Q: What does rev-vdW-DF2//r2SCAN+rVV10 give for the reaction SiH2I2 → SiH2I* + I* at a full inhibitor layer of aniline (bound by aniline → C6H6N* + ½ H2; 4.5 per nm²) on bare TiN(100) (1.78 nm² cell) (remark: not checked against measurements)?
A: The final-state energy with products adsorbed, relative to reactants at infinite separation is 0.50 eV.

Q: What does HSE give for the fluorine–oxygen complex (F_i–O_i) in diamond cubic silicon (Fd-3m, cubic) (in its lowest form at each charge)?
A: The minimum principal component of the elastic dipole tensor, charge state -1, Fermi level at the valence band maximum (positive for expansion) is 2.7 eV, the intermediate principal value of the elastic dipole tensor (positive = expansive) for charge state -1, Fermi level at the VBM is 5.1 eV and the largest principal elastic dipole component, q = -1, Fermi level referenced to and set at the VBM (positive sign for lattice dilation) is 18.3 eV.

Task: estimate the r2SCAN with HSE06 band edges + a polaron self-interaction correction result for magnesium replacing zirconium (MgZr) in triclinic ordered Hf0.5Zr0.5O2 (P-1, triclinic) (an ordered alloy) (remark: a charge may not be stable).
Answer: 0–0 transition energy for electron capture starting from charge state -1 4.05 eV, lattice relaxation energy for electron capture by the -1 charge state 1.22 eV, mean phonon energy ħω for electron capture at q = -1 51 meV, HR factor S, lower limit (e⁻ capture, charge state -1) 23.8, classical activation energy for non-radiative electron capture by a centre of charge -1 1.65 eV and free-to-bound emission linewidth at 300 K (electron capture in charge state -1) 0.68 eV

Task: estimate the scalar-relativistic PBE0 result for an isolated neutral Mg–Rb atom pair (lowest electronic state found, relative to the separate atoms) (remark: not checked against measurements).
Answer: V(r = 0.2 Å) 8463.7 eV, V(r = 0.25 Å) 5297.2 eV, V(r = 0.3 Å) 3461.2 eV, V(r = 0.35 Å) 2359.2 eV, V(r = 0.4 Å) 1676.9 eV and V(r = 0.45 Å) 1236.6 eV

Task: estimate the PBE0-D3(BJ) result for the gas-phase reaction HfCl3(NEt2) → HfCl3(NHEt) + C2H4 (remark: not checked against measurements).
Answer: ΔH(298 K) of reaction 94.5 kJ mol⁻¹ and reaction entropy ΔSr (298 K, 1 bar) 171 J/(mol K)

Q: What does GGA-PBEsol give for N-doped Σ9 (221)[1-10] symmetric tilt grain boundary in bcc Mo (one solute atom per 0.89 nm²) (remark: the same calculation in r2SCAN missed its lab check)?
A: The ΔE_seg for the lowest-energy segregation site, bulk Mo interstitial reference (negative = attractive) is -2.35 eV.

Q: What does rev-vdW-DF2 give for atomic Co adlayer on Al/Co-terminated CoAl(110) (0.91 nm² cell) (remark: not checked against measurements; the program warned about an electronic state)?
A: The mean formation energy per adsorbate under Co-rich conditions (μ_Co of the bulk solid) at 1.1 nm⁻² is 0.96 eV.

Task: estimate the HISS result for an O vacancy close to the o-Hf0.5Zr0.5O2(100)/a-SiO2 heterointerface (1.8 Å into the amorphous SiO2 from interface 1, total charge 0, reaction: Si-Si + H2 → Si-H + H-Si) (remark: one path at one site in one model; may include a change elsewhere in the stack; the products have a lower arrangement; not checked against measurements).
Answer: final-state energy relative to the isolated neutral site and gas-phase H2 0.37 eV